First-principles data

rev-vdW-DF2 gives Nb-site Hf (Hf_Nb) in PdNb2Si2 (No. 127) (1 out of 12) (remark: doubtful: it includes the strain energy of another functional's geometry) a ΔE_sub of -0.78 eV. PET-OMat-S (machine-learned potential) gives Te-site Cl (Cl_Te) (8-fold site) in PbTl4Te3 (No. 140) (1 out of 12) a ΔE_sub of -1.05 eV. DFT-LDA gives Ga-site Zn (Zn_Ga) in GaBiTeO6 (No. 149) (1 out of 6) (remark: doubtful: it includes the strain energy of another functional's geometry) a ΔE_sub of 2.73 eV. r2SCAN+D3(BJ)-ATM predicts that Ga-site Ge (Ge_Ga) in Al3GaP2As2 (No. 35) (1 out of 4) has a ΔE_sub of 1.84 eV. GGA-PBEsol predicts that Nb-site Ta (Ta_Nb) (site 1 of 3) in Al2MoNb3C2 (No. 156) (1 out of 12) has a ΔE_sub of -0.01 eV. GGA-PBEsol gives Zn-site Li (Li_Zn) in Sn2Zn (No. 225) (1 out of 8) (remark: doubtful) a ΔE_sub of -0.71 eV. GGA-PBEsol predicts that Ca-site Sc (Sc_Ca) in Au2CaSr2 (No. 127) (1 out of 6) has a ΔE_sub of 0.59 eV. PBEsol+D3(BJ) predicts that P-site In (In_P) in wurtzite-derived Mg2PN3 (1 out of 8) (remark: doubtful: it includes the strain energy of another functional's geometry) has a ΔE_sub of 7.79 eV. r2SCAN+rVV10 gives Cu-site Cr (Cr_Cu) in stannite-type CdCu2GeTe4 (1 out of 8) a ΔE_sub of 0.44 eV. GGA-PBEsol gives Sb substituting for Ge (next to 4 Sn) in SnGe2 (I-4m2) (1 in 20) a ΔE_sub of 0.38 eV. r²SCAN predicts that Ba-site K (K_Ba) in Sn3Au4Ba2Sb (No. 21) (1 out of 6) (remark: doubtful: it includes the strain energy of another functional's geometry) has a ΔE_sub of 1.70 eV. DFT-LDA predicts that S-site I (I_S) (site 2 of 2) in Sc6Ge2PS3 (No. 2) (1 out of 9) (remark: doubtful: it includes the strain energy of another functional's geometry) has a ΔE_sub of 2.67 eV.